| Crystal | Symmetry | Method | Result |
|---|---|---|---|
| MoNBr | P-6m2 | rVV10 | volumetric mass density 6.741 g/cm³; mean nearest-neighbour (NN) spacing 2.386 Å; unit-cell parameter a 3.106 Å; unit cell dimension c 11.19 Å; average nearest-neighbor distance at the 3-coordinate N site 2.113 Å |
| NaLuTi2O6 | Amm2 | PBE | volumetric mass density 5.465 g/cm³; mean nearest-neighbour (NN) spacing 1.959 Å; unit-cell parameter a 7.703 Å; b 5.435 Å; unit cell dimension c 5.657 Å; average nearest-neighbor distance at the 20-coordinate Na site 3.066 Å |